DFT results

Q: What does r2SCAN with semicore states give for an O atom (bonded to 1 In, 1 Ga and 1 Zn at 1.84 to 2.15 Å) in amorphous InGaZnO4 (defect-free, melt-quenched sample 1) (remark: such values missed their lab check; a learned potential made the glass)?
A: The ¹⁷O QCC (C_Q) is 4.86 MHz.